* BaCuScS3 (#63): r2SCAN meta-GGA volume 21.4 Å³ per atom
* Cd30InRuTe24Se8 (#35): r2SCAN+rVV10 formation energy -0.51 eV per atom
* Fe3CoAlSi3 (R3): r2SCAN meta-GGA largest atomic moment 1.47 μB, magnetisation 0.54 T, size of the spin polarisation at Fermi level 66 %, lead of parallel spins over the best other order 61 meV per magnetic atom
* NiTi(PO4)2 (#58): r2SCAN+U shear modulus 74 GPa, Young's modulus 178 GPa